DFT results

## monoclinic ZrO2 in P21/c, La on Zr's site next to a vacancy of O, charge 0, spin 1/2, on the O site with 3 Zr at a mean 2.09 Å, about C1 symmetry, nucleus: Zr with 6 O at 2.07 to 2.17 Å, 3.6 Å from the atom with the most spin
DD-PBE0 on HSE06 geometries results
remark: hardly checked against measurements for such a metal; the orbital term is left out, and may be large; the isotropic part lacks core polarization
axial hyperfine parameter b of ⁹¹Zr (defined by A∥ = a + 2b): -13.0 MHz

## ordered Hf₀.₅Zr₀.₅O₂ in Pc, monoclinic, pair made of lanthanum on the hafnium site and a vacant oxygen site, polar orthorhombic phase, Hf and Zr in alternate (001) planes, charge -2, spin 1/2, on the O site with 2 Hf and 1 Zr at a mean 2.11 Å, about C1 symmetry, nucleus: Zr with 7 O at 2.00 to 2.29 Å, with the most spin
r2SCAN on HSE06 geometries results
remark: hardly checked against measurements for such a metal; the orbital term is left out, and may be large; the isotropic part lacks core polarization; in a test radical the isotropic part was over 25% off the all-electron value
axial hyperfine parameter b of ⁹¹Zr (defined by A∥ = a + 2b): -9.30 MHz